free-standing (100) slab of antipolar orthorhombic (Pbca) ZrO2 with 6 cation layers, Miller indices based on a 10.1 × 5.3 × 5.1 Å unit cell, replacement of 3 O with 2 N, 1 such per 27 Å² cell on each surface
functional: r2SCAN+rVV10
remark: not checked against measurements
cation-plane spacing d(1–2), numbered from the outermost plane, mean of top and bottom: 2.122 Å
cation-plane spacing d(2–3), numbered from the outermost plane, mean of top and bottom: 2.700 Å
cation-plane spacing d(3–4), numbered from the outermost plane, mean of top and bottom: 2.319 Å

substrate-free HfO2 film with a thickness of 8 cation layers, cut parallel to the (101) plane of the polar Pca21 crystal, bulk polarization along c, both surfaces with 3 HCl adsorbed apiece per 36 Å² cell, surface polarity assigned as cleaved
functional: r2SCAN+rVV10
remark: not checked against measurements; the film left that phase as it relaxed, and what it became depends on the search
cation-plane spacing d(1–2), numbered inwards from the face at the positive end of the polarisation: 1.925 Å
cation-plane spacing d(2–3), numbered inwards from the face at the positive end of the polarisation: 1.946 Å
cation-plane spacing d(3–4), numbered inwards from the face at the positive end of the polarisation: 1.921 Å
cation-plane spacing d(4–5), numbered inwards from the face at the positive end of the polarisation: 1.952 Å
cation-plane spacing d(5–6), numbered inwards from the face at the positive end of the polarisation: 1.915 Å
cation-plane spacing d(6–7), numbered inwards from the face at the positive end of the polarisation: 1.949 Å

unsupported 6-cation-layer Hf0.5Zr0.5O2 (010) slab cleaved from the monoclinic P21/c phase, ordering: alternating Hf/Zr planes, cell: 1×2, adsorbates: none
functional: r2SCAN+rVV10
remark: not checked against measurements
cation-plane spacing d(1–2), numbered from the outermost plane, mean of top and bottom: 2.396 Å
cation-plane spacing d(2–3), numbered from the outermost plane, mean of top and bottom: 2.655 Å
cation-plane spacing d(3–4), numbered from the outermost plane, mean of top and bottom: 2.585 Å